Computed values

With DFT (LDA), we obtain for P21/c Hf0.25Zr0.75O2 with 12.5% of the cations replaced by Y, charge-balanced by O vacancies at 3.12% site concentration (no applied stress, one SQS realization with cell contents Zr21Hf7Y4O62) (remark: not checked against measurements) a min(a_pc, b_pc, c_pc) of 5.124 angstrom, a middle pseudocubic lattice parameter of 5.179 angstrom and a longest cell edge in the pseudocubic setting of 5.266 angstrom. With DFT (LDA), we obtain for P42/nmc-phase Hf0.5Zr0.5O2 whose cation sites are 6.25% Ga and whose O sites are 1.56% vacant, the vacancies compensating the dopant (epitaxial constraint: polar phase (111), biaxial strain +2%, orientation of lowest energy for this phase, 1 SQS, Hf15Zr15Ga2O63) (remark: not checked against measurements; the tetragonal cell is distorted, and is tetragonal only on average) a min(a_pc, b_pc, c_pc) of 5.036 angstrom, a middle pseudocubic lattice parameter of 5.038 angstrom and a longest cell edge in the pseudocubic setting of 5.164 angstrom. Calculations on P42/nmc-phase Hf0.5Zr0.5O2 whose cation sites are 6.25% Y and whose O sites are 1.56% vacant, the vacancies compensating the dopant (epitaxial constraint: polar phase (111), biaxial strain +1%, orientation of lowest energy for this phase, 1 SQS, Hf15Zr15Y2O63) with r2SCAN+rVV10 (remark: not checked against measurements; the tetragonal cell is distorted, and is tetragonal only on average) yield a min(a_pc, b_pc, c_pc) of 5.091 angstrom, a middle pseudocubic lattice parameter of 5.106 angstrom and a longest cell edge in the pseudocubic setting of 5.203 angstrom. With r2SCAN+rVV10, we obtain for P21/c HfO2 co-doped with 6.25% Y and 6.25% Gd on the cation sublattice, charge-compensated by vacancies on 3.12% of O sites (no applied stress, one SQS realization with cell contents Hf28Y2Gd2O62) (remark: not checked against measurements) a min(a_pc, b_pc, c_pc) of 5.144 angstrom, a middle pseudocubic lattice parameter of 5.204 angstrom and a longest cell edge in the pseudocubic setting of 5.300 angstrom. With DFT (r2SCAN), we obtain for HfO2 in the orthorhombic Pbcn structure with 6.25% Al on the cation sublattice and 1.56% charge-compensating vacancies on the O sublattice (epitaxial constraint: polar phase (111), biaxial strain +3%, orientation of lowest energy for this phase, 1 SQS, Hf30Al2O63) (remark: not checked against measurements) a min(a_pc, b_pc, c_pc) of 4.992 angstrom, a middle pseudocubic lattice parameter of 5.190 angstrom and a longest cell edge in the pseudocubic setting of 5.578 angstrom. With DFT (PBEsol), we obtain for HfO2 in the antipolar Pbca structure with a cation-site Ce doping level of 6.25% (epitaxial constraint: polar phase (111), biaxial strain -1%, orientation of lowest energy for this phase, 1 SQS, Hf30Ce2O64) (remark: not checked against measurements) a min(a_pc, b_pc, c_pc) of 5.012 angstrom, a middle pseudocubic lattice parameter of 5.053 angstrom and a longest cell edge in the pseudocubic setting of 5.217 angstrom. With DFT (PBEsol), we obtain for monoclinic (P21/c) Hf0.5Zr0.5O2 with S on 3.12% of the anion sites (stress-free, one quasi-random Hf16Zr16O62S2 cell) (remark: not checked against measurements) a min(a_pc, b_pc, c_pc) of 5.125 angstrom, a middle pseudocubic lattice parameter of 5.236 angstrom and a longest cell edge in the pseudocubic setting of 5.252 angstrom. Calculations on tetragonal (P42/nmc) HfO2 with In on 12.5% of the cation sites and compensating vacancies on 3.12% of the O sites (stress-free, one quasi-random Hf28In4O62 cell) with DFT (PBEsol) (remark: not checked against measurements; the tetragonal cell is distorted, and is tetragonal only on average) yield a min(a_pc, b_pc, c_pc) of 5.074 angstrom, a middle pseudocubic lattice parameter of 5.081 angstrom and a longest cell edge in the pseudocubic setting of 5.128 angstrom. Calculations on (Gd, Ta) co-doped monoclinic Hf0.5Zr0.5O2 (P21/c) with 12.5% Gd and 12.5% Ta on the cation sites (no applied stress, one SQS realization with cell contents Hf12Zr12Gd4Ta4O64) with DFT (r2SCAN) (remark: not checked against measurements) yield a min(a_pc, b_pc, c_pc) of 5.155 angstrom, a middle pseudocubic lattice parameter of 5.239 angstrom and a longest cell edge in the pseudocubic setting of 5.327 angstrom. Calculations on antipolar orthorhombic (Pbca) Hf0.5Zr0.5O2 with La on 3.12% of the cation sites, Ga on 3.12% of the cation sites and compensating vacancies on 1.56% of the O sites (stress-free, one quasi-random Hf15Zr15LaGaO63 cell) with r2SCAN+rVV10 (remark: not checked against measurements) yield a min(a_pc, b_pc, c_pc) of 5.015 angstrom, a middle pseudocubic lattice parameter of 5.078 angstrom and a longest cell edge in the pseudocubic setting of 5.239 angstrom. With r2SCAN+rVV10, we obtain for tetragonal (P42/nmc) Hf0.5Zr0.5O2 with Ba on 3.12% of the cation sites and compensating vacancies on 1.56% of the O sites (clamped to the polar phase's (111) plane at -1% biaxial strain, in its own lowest orientation, one quasi-random Zr16Hf15BaO63 cell) (remark: not checked against measurements; the tetragonal cell is distorted, and is tetragonal only on average) a min(a_pc, b_pc, c_pc) of 5.102 angstrom, a middle pseudocubic lattice parameter of 5.121 angstrom and a longest cell edge in the pseudocubic setting of 5.150 angstrom. With DFT (LDA), we obtain for tetragonal (P42/nmc) ZrO2 co-doped with Y on 12.5% and Si on 6.25% of the cation sites, with compensating vacancies on 3.12% of the O sites (no applied stress, one SQS realization with cell contents Zr26Y4Si2O62) (remark: not checked against measurements) a min(a_pc, b_pc, c_pc) of 5.055 angstrom, a middle pseudocubic lattice parameter of 5.086 angstrom and a longest cell edge in the pseudocubic setting of 5.089 angstrom.